DFT results

With PET-OMat-S (machine-learned potential), we obtain for InGa₂N₃ (space group P3m1, #156) a formation energy per atom of -0.27 eV/atom.

Calculations on HfTaO₄ (space group R3̄m, #166) with MACE-MPA-0 (machine-learned potential) yield a formation energy per atom of -3.11 eV/atom.

Calculations on Cd₄MnSe₅ (space group R3m, #160) with DFT (r2SCAN) (remark: doubtful: it includes the strain energy of another functional's geometry) yield a formation energy per atom of -0.78 eV/atom.

Calculations on ZrO2 (space group Pca21) with MACE-MPA-0 (machine-learned potential) yield a formation energy per atom of -3.51 eV/atom. As measured, ZrO2 (phase not stated) has a formation enthalpy of -259 kcal/mol (298 K).